DFT results

formula; space group; functional; result
ZrPtZn11; C2/m; r²SCAN; "plasma energy ħω_p 4.79 eV; r.m.s. Fermi speed 6.89 ×10⁵ m/s; ρλ 15.8 ×10⁻¹⁶ Ω m²; lowest plasma frequency ωp 4.17 eV; ħω_p (max) 5.60 eV; electrical resistivity times electron mean free path (ρ·λ) for transport along the best axis 12.1 ×10⁻¹⁶ Ω m²"
Eu(SH)Br; P63mc; r2SCAN+rVV10; "Eu 5d orbital occupancy per atom 1.2; Eu 4f orbital occupancy per atom 7.0; occupied Eu 4f band center relative to the valence band maximum -0.13 eV; H 1s orbital occupancy per atom 0.5; occupied H 1s band center relative to the valence band maximum -7.24 eV; S 3p orbital occupancy per atom 4.6"
cubic rubidium cadmium fluoride; Pm-3m; r²SCAN; "conduction-band density-of-states effective mass 0.45 mₑ; CB effective density of states at room temperature 7.6e+18 cm^-3; energy separation between the two lowest conduction bands 4.72 eV; hole eff. mass 1.1 mₑ; valence-band density-of-states effective mass 6.9 mₑ; effective density of states at the valence band edge at room temperature 4.6e+20 cm^-3"
Tl3CdMn2Cl9; P-3m1; r2SCAN+U+rVV10; mean Mn spin moment together with the spin it induces in its surroundings 5 Bohr magnetons
Ba3Mg4Ga4; Immm; r²SCAN; "PDOS(EF) of barium 5d orbitals per eV per atom of Ba 0.77; PDOS(EF) of gallium 4s orbitals per eV per atom of Ga 0.016; PDOS(EF) of gallium 4p orbitals per eV per atom of Ga 1.20"
Mg2AgGaAl; P21/m; r²SCAN; formation energy per atom -0.12 eV/atom
Nb2Rh3In; P4/mmm; r²SCAN; "volume-normalized absorption cross section of a small nanosphere in water (400–700 nm) 12 μm²/μm³; volume-normalized absorption cross section of a small nanosphere in water (700–1350 nm) 4.5 μm²/μm³"
SrMg2In; Cmcm; r²SCAN; "average net Bader charge per Sr atom 1.30 e; average net Bader charge per Mg atom 0.71 e; average net Bader charge per In atom -2.72 e"
Li2PtAl; F-43m; r²SCAN; "Re(ε) at 633 nm -15; optical dielectric constant (imaginary part, 633 nm) 6.2"
Ag2Au3Sn; Cmmm; r²SCAN; "mean Bader atomic volume of silver 16.2 Å^3; mean Bader atomic volume of gold 20.1 Å^3; mean Bader atomic volume of tin 17.9 Å^3"
Co2ZnSi; Fm-3m; r²SCAN; max. atomic-sphere spin moment ms 0.63 Bohr magnetons
Mo15N16; Cm; r²SCAN; mean atomic volume 10.2 Å³/atom